Calculated properties

Compound; Symmetry; System; Method; Remark; Result
amorphous InGaZnO_x (In/Ga/Zn molar ratio 3/1/1); -; "O atom (bonded to 3 In and 1 Ga; 3.56 Å from the defect) at interstitial H (charge +1; as a hydroxyl; nearest metals Ga at 2.4 Å, In at 2.6 Å, Ga at 2.6 Å, In at 2.9 Å and In at 2.9 Å)"; DFT-r2SCAN; "not checked against measurements; a learned potential made the glass; without the cell's charged background, about 0.2 eV higher per unit of positive charge; with the core hole its sign may differ"; "initial-state O 1s binding-energy shift (relative to its element's mean in the defect-free film) -0.14 eV; initial-state O 1s binding-energy shift (relative to the same atom without the defect) 0.12 eV"
wurtzite-phase AlN(0001) layer between two aluminum (111) contacts held at the same potential; -; 8 cation planes thick, fcc Al strained to fit the film, abrupt single-domain model, polarized from bottom to top, with one N vacancy in the layer of cation plane 4 from the bottom, one per 58 Å², neutral cell, planes counted from the interface that the polarization points away from; r2SCAN+rVV10; "not checked against measurements; an electrode reconstructed"; "defect-induced band shift relative to the Fermi level in cation plane 1 -0.43 eV; defect-induced band shift relative to the Fermi level in cation plane 2 -0.84 eV; defect-induced band shift relative to the Fermi level in cation plane 3 -1.22 eV; defect-induced band shift relative to the Fermi level in cation plane 4 -1.52 eV; defect-induced band shift relative to the Fermi level in cation plane 5 -1.08 eV; defect-induced band shift relative to the Fermi level in cation plane 6 -0.73 eV"
zinc-blende gallium(III) phosphide; -; antimony replacing gallium, spin-polarized, total moment 0 μB at charge state 0 and 1 μB at charge state -1; HISS + one-dimensional multiphonon theory with HSE06 coupling; such values missed their lab check badly, and real capture can be far faster; direct multiphonon capture cross-section at 300 K (electron capture at charge 0) 2.1e-15 cm²
clean GaN(10-10); -; "surface N atom (bonded to 3 Ga, and to C of the adsorbate; 0.1 Å above the adsorbate-free surface's top heavy atom) beside intact adsorbed hexafluoroacetylacetone (enol), θ = 1.01 nm⁻²"; PBEsol ΔSCF on r2SCAN+rVV10 geometries; "its lab check passed, but had no case like this; at best metastable, as a reacted form is lower"; "core-level N 1s binding energy (from the vacuum level of the adsorbate-free surface, calibrated to one measured line) 402.75 eV; core-level N 1s binding-energy shift (relative to the substrate's own line) 0.67 eV"
bare Si(100), with buckled dimers (p(2×2)); -; "Cl atom (in Cl2Si; bonded to Si; one of 2 alike) of the adsorbed product of the step SiCl3* → SiCl2* + Cl* (earlier: Si2Cl6 dissociates at its bond to SiCl3; SiCl3 = trichlorosilyl), coverage 0.85 per nm²"; PBEsol ΔSCF on r2SCAN+rVV10 geometries; "not checked against measurements; the product may have lower forms"; core-level Cl 2p3/2 binding-energy shift (relative to Cl bonded to Si in gaseous Si2Cl6) -2.28 eV
bare wurtzite ZnO(10-10); -; ordered monolayer of the alcohol C18H38O (R-OH → RO* + H*, R = octadecyl, H* on a surface anion), areal density 2.98 nm⁻², 1-molecule supercell; optB88-vdW on rev-vdW-DF2 geometries; not checked against measurements; reaction energy per molecule (from the uncoated surface and the gas, negative if favourable) -3.46 eV
gaseous SiCl2(OH2); -; name: aquadichlorosilicon; binary-encounter-Bethe (BEB) theory on G0W0 levels//ωB97X-D3(BJ); not checked against measurements; "electron-impact ionization rate coefficient (Maxwellian electrons, kT = 2 eV) 4.1e-16 m³/s; electron-impact ionization rate coefficient (Maxwellian electrons, kT = 3 eV) 3.2e-15 m³/s; electron-impact ionization rate coefficient (Maxwellian electrons, kT = 5 eV) 2e-14 m³/s; electron-impact ionization rate coefficient (Maxwellian electrons, kT = 10 eV) 9.7e-14 m³/s"
loss of one H atom from adsorbed CH3OH to the Rh(111) surface, leaving CH2OH* and H*, at a PF3 precoverage of 3.0 per nm²; -; slab area 1.01 × 10⁻¹⁴ cm² per cell; RPBE//rev-vdW-DF2; -; "activation barrier from the adsorbed reactant 0.87 eV; reverse activation barrier from the separately adsorbed products 0.73 eV; energy of the transition state less that on the clean surface, both relative to the gas -0.02 eV"
SiO2/GaN structure with polar interfaces; -; "O atom (bonded to 1 Si at 1.61 Å and 1 Ga at 1.83 Å with an angle of 155°; 3.0 Å from the defect's centre; 1.0 Å into the amorphous SiO2 from the interface at the Ga face (0001) of GaN) at a Ga dangling bond (backed by three N) with added Cl (charge 0; 0.1 Å into the amorphous SiO2 from the interface at the Ga face (0001) of GaN) in a stack"; HSE06 ΔSCF; "atoms' shifts narrowly missed their lab check; one small model of the interface"; core-level O 1s binding-energy shift (relative to the mean line inside the amorphous SiO2 without the defect) -1.33 eV
amorphous Mo2C with one added Au atom; -; seeded in the largest open-volume sites and relaxed, site-averaged; PBEsol on r2SCAN geometries; "the same calculation in r2SCAN missed its lab check; a learned potential made the glass; a lower path may be missing; other atoms move most in some hops; some hops don't start from their lowest state; single hops understate the barrier to diffusion"; "barrier of the easiest single hop 1.30 eV; solution energy at the easiest hop's saddle (against bulk Au) 3.35 eV"
MoO2I2(ads) on B-precovered Mo(321) with an B areal density of 16.2 × 10^14 cm⁻²; -; slab area 1.11 × 10⁻¹⁴ cm² per cell; rev-vdW-DF2; "this method missed its lab check on clean surfaces; it may split as it lands; the search may have missed a lower arrangement of the layer; the clean surface was searched harder than the layer"; change in adsorption energy from the clean surface (positive if weaker) 3.34 eV
initially bare VN(100) with 3.0 N per nm² removed and 3 Cl put in place of each; -; reaction N(surface) + 3/2 Cl2(g) → 3 Cl(surface) + 1/2 N2(g), periodic surface cell, 0.67 nm² in area; r2SCAN+rVV10; "not checked against measurements; a rebuilt layer, which a real surface needn't reach; its electronic state is in doubt"; mean reaction energy (from zero up to this coverage) -4.94 eV
amorphous In-Ga-Zn oxide (In:Ga:Zn = 1:3:6); -; "O atom (bonded to 1 Ga and 3 Zn; 2.96 Å from the defect) at interstitial H (charge -1; as H on metal; nearest metals Zn at 1.6 Å, In at 2.2 Å, Zn at 2.6 Å, Ga at 2.7 Å and Ga at 3.1 Å)"; DFT-r2SCAN; "not checked against measurements; a learned potential made the glass; usually not the lowest form at this charge; includes a lasting rearrangement of the glass; without the cell's charged background, about 0.2 eV higher per unit of positive charge; with the core hole its sign may differ"; "initial-state O 1s binding-energy shift (relative to its element's mean in the defect-free film) -0.26 eV; initial-state O 1s binding-energy shift (relative to the same atom without the defect) -0.04 eV"
amorphous InGaZnO_x (In/Ga/Zn molar ratio 10/1/1); -; "O atom (bonded to 3 In and 1 Zn; 2.60 Å from the defect) at interstitial H (charge +1; as a hydroxyl; nearest metals In at 2.7 Å, In at 2.7 Å, In at 2.9 Å, Zn at 3.1 Å and In at 3.1 Å)"; DFT-r2SCAN; "such values missed their lab check; a learned potential made the glass; the sign means little, as η is near 1"; "quadrupole coupling C_Q of ¹⁷O -2.04 MHz; field-gradient asymmetry η 0.99"
MoCl4 on silicon-terminated tetragonal MoSi2(112) with a pre-existing CH3 coverage of 6.5 per nm²; -; slab area 1.24 × 10⁻¹⁴ cm² per cell; rev-vdW-DF2; "this method missed its lab check on clean surfaces; the surface itself rearranges; the layer rearranges into a higher form than its reference, and a lower one may exist; the layer has a lower arrangement that the search missed; may include a further rebuilding of the surface"; adsorption energy (negative if bound) -0.82 eV
OH-terminated α-cristobalite SiO2(101) with 4.9 single Si-OH groups per nm²; -; "band of the bend of OH bonded to Si (the lower in wavenumber of 2 such; one mode per cell) at the reacting site after the step Hf-O-H* + InMe3 → Hf-O-InMe2* + CH4 (earlier: HfCl4 binds at O-H and loses Cl as HCl, then H2O replaces the grafted group's Cl with OH, releasing HCl (three times)), computational cell 1.6 nm² in area"; r2SCAN+rVV10; "not checked against measurements; the product may have lower forms"; infrared intensity (per cell, field normal to the surface) 21 km/mol
amorphous In-Ga-Zn oxide (In:Ga:Zn = 2:1:3); -; O atom (bonded to 1 In, 1 Ga and 2 Zn at 1.91 to 2.17 Å), defect-free, quenched sample 3; HSE06 on r2SCAN geometries; "such values missed their lab check; a learned potential made the glass; the sign means little, as η is near 1"; quadrupole coupling C_Q of ¹⁷O -2.66 MHz
tantalum monocarbide (TaC); #225; freestanding 2.97-nm-thick (111)-oriented thin film, 23 atomic layers, Ta-terminated on both sides, T = 300 K, transport along [10-1]; RPBE on rescaled r2SCAN geometries; not checked against measurements; "ballistic conductance per width 21.8 G₀/nm; ballistic conductance per cross-sectional area 0.566 ×10¹⁵ S/m²; ratio to the bulk's ballistic conductance per area 0.535; ratio to the bulk's conductivity (at the same constant relaxation time) 0.321"
zinc(II) selenide (ZnSe); #216; substitutional N on the Se site at the Zn-core 30° Shockley partial, Burgers vector 1/6⟨112⟩, line along ⟨110⟩, glide plane (111), core structure: glide set, unreconstructed, one defect per 16.0 Å of line; DFT-r2SCAN; "this method missed its lab check in Si; includes the potential of a charged line, which depends on the cell"; binding energy to the dislocation (positive if they attract, charge -1) 0.83 eV
single W adatom on 1 ML pseudomorphic Ru/Ta(110); -; -; DFT-PBEsol; "the same calculation in r2SCAN+rVV10 missed its lab check on metal adatoms; the adatom is metastable, as it's lower once it enters or rearranges the surface; the adatom is partly embedded, or the surface buckles under it; the clean slab's structure differs between functionals; the added element's arrangement is assumed"; adsorption energy from the free atom (negative if bound) -8.180 eV
polar orthorhombic (Pca21) ZrO2 with Ga on 6.25% of the cation sites and compensating vacancies on 1.56% of the O sites; -; (111) film at -1% biaxial strain, one quasi-random Zr30Ga2O63 cell, uniform polarization reversal through the tetragonal structure; HSE06 on r2SCAN+rVV10 geometries; "not checked against measurements; the polar phase is strongly distorted; the reversed state isn't stable"; barrier to reach the tetragonal phase 3.6 meV per formula unit
amorphous GaZnO_x (Ga/Zn = 5/1); -; "Ga atom (bonded to 4 O; 2.87 Å from the defect) at an O vacancy (charge +2; the missing O was bonded to 3 Ga; nearest metals Ga at 2.1 Å, Ga at 2.6 Å, Ga at 2.7 Å, Ga at 2.9 Å and Ga at 3.8 Å)"; DFT-r2SCAN; "such values missed their lab check; a learned potential made the glass; includes a lasting rearrangement of the glass"; "quadrupole coupling C_Q of ⁷¹Ga -16.9 MHz; field-gradient asymmetry η 0.27"
the reaction Hf(CH3O)(MeCp)2(CH3)* + H* → Hf(MeCp)2(CH3)* + CH3OH* on Si-terminated HfSi(210) (axes b < c < a); -; -; r2SCAN+rVV10//rev-vdW-DF2; this method puts whole depositions too far uphill; reaction energy (each species adsorbed separately) 0.55 eV
reaction Ru(acac)2(CO)2* → Ru(acac)2(CO)* + CO* on Al-terminated RuAl(100) precovered with 4.3 C2H5 per nm²; -; 1.61 nm² cell, acac: acetylacetonate; optB88-vdW//rev-vdW-DF2; the same calculation in rev-vdW-DF2 missed its lab check on clean surfaces' barriers; "activation barrier from the adsorbed reactant 2.19 eV; energy of the transition state relative to the gas-phase reactant 0.22 eV"
amorphous GaZnO_x (Ga/Zn = 2/1); -; "O atom (bonded to 3 Ga; 2.64 Å from the defect) (the lower in coupling of 2 such) at an O vacancy holding one H (charge +1; as H on metal; the missing O was bonded to 2 Ga and 1 Zn; nearest metals Zn at 1.7 Å, Ga at 1.8 Å, Ga at 3.1 Å, Ga at 3.3 Å and Ga at 3.3 Å)"; LAK on r2SCAN geometries; "such values missed their lab check; a learned potential made the glass"; quadrupole coupling C_Q of ¹⁷O 4.26 MHz
bare Cu(111); -; "band of the bend of CH bonded to two C and Ru (mixed with the C-C stretch of CH bonded to two C and Ru; the highest in wavenumber of 6 such; 2 modes per cell) at the reacting site after the step RuCp2 → Ru(C5H5)* + C5H5*, 0.9 nm² cell"; DFT-PBEsol; "not checked against measurements; the product may have lower forms"; infrared intensity (per cell, field normal to the surface) 0.0 km/mol
SiH3Cl(ads) → SiH3(ads) + Cl(ads) on Si-terminated NiSi2(111), CH2CHCH2-precovered at 5.2 nm⁻²; -; slab area 1.15 × 10⁻¹⁴ cm² per cell; RPBE//rev-vdW-DF2; "the layer has a lower arrangement that the search missed; the surface itself rearranges; the layer rearranges into a higher form than its reference, and a lower one may exist; the search may have missed a lower arrangement of the layer; only an estimate, as no saddle converged"; "energy of the transition state relative to the gas-phase reactant 3.24 eV; energy of the transition state less that on the clean surface, both relative to the gas 2.34 eV"
H interstitial near the amorphous La2O3/amorphous HfO2 interface; -; distance to interface 1 = 3.8 Å, in a-HfO2, CN(O) = 1 at q = +1, CN(Hf) = 2 and CN(La) = 2 at q = -1; DFT-HSE06; "one site in one model; its depth differs with its charge; this method missed its lab check"; "transition level above valence band of amorphous La2O3 (+1/-1) 3.01 eV; transition level below conduction band of amorphous La2O3 (+1/-1) 1.71 eV; transition level above valence band of amorphous HfO2 (+1/-1) 3.69 eV; transition level below conduction band of amorphous HfO2 (+1/-1) 1.87 eV"
O diffusion within the Σ5 symmetric tilt grain boundary with (310) boundary plane and [001] tilt axis in fcc Ag; -; -; RPBE; the same calculation in r2SCAN missed its lab check; "migration barrier of the interstitial O (along [001]) 0.25 eV; migration barrier of the interstitial O (along [1-30]) 0.53 eV"
the reactant complex of the gas-phase oxidative addition Ru(PhEt) + PH3 → RuH(PhEt)(PH2); -; "triplet; PhEt: ethylbenzene"; PBE0-D3(BJ)//ωB97X-D3(BJ) (ωB97X-V for some structures); not checked against measurements; enthalpy at 298 K relative to the separated reactants -156.3 kJ/mol
amorphous ZrSiO4; -; reaction Zr-O + NH3 → Zr-NH2 + H-O of one molecule with one Zr-O bond, at one 2.24 Å bond picked as typical, with the attacked Zr bonded to 6 O, and the leaving O to 1 Si and 2 Zr at angles of 106° and 129° to the bond; transition-state theory on r2SCAN+rVV10; "not checked against measurements; a learned potential made the glass; other bonds change too; includes the molecule's move from another atom, where it may react more easily; the attacked bond doesn't fully break; no tunnelling or back reaction"; "log10 of the prefactor in s⁻¹ (including the zero-point term, 25 °C) 12.3; log10 of the prefactor in s⁻¹ (including the zero-point term, 400 °C) 12.0; log10 of the prefactor in s⁻¹ (including the zero-point term, 900 °C) 11.8"
gas-phase abstraction by NH2 from Ru(C4H6)(PhEt) giving Ru(cyclo[C(CHCH3)CHCHCHCHCH])(CH2CHCHCH2) and NH3; -; PhEt: ethylbenzene; r2SCAN-D4//ωB97X-D3(BJ); the same calculation in ωB97M-V missed its lab check on transition metals' reaction enthalpies; reaction enthalpy at 298 K -80.7 kJ/mol